{"compound": "P on Si's site with added H near the interface of nitrided SiO2 on the polar faces of 4H-SiC", "system": "0.7 Å into the 4H-SiC from interface 1, the Si face, (0001), of 4H-SiC against nitrided SiO2", "method": "DFT-HSE06", "remark": "one site in one model; not checked against measurements", "energy to release H into an interstitial site 4.9 Å into 4H-SiC, Fermi level at the 4H-SiC valence-band maximum [eV]": 1.56, "Eb (positive = bound) vs. H_i at 4.9 Å depth in 4H-SiC, EF = (EV + EC)/2 of 4H-SiC [eV]": 2.63, "H binding energy, interstitial reference 4.9 Å into the 4H-SiC (positive = bound), n-type limit with EF at the 4H-SiC CBM [eV]": 3.06}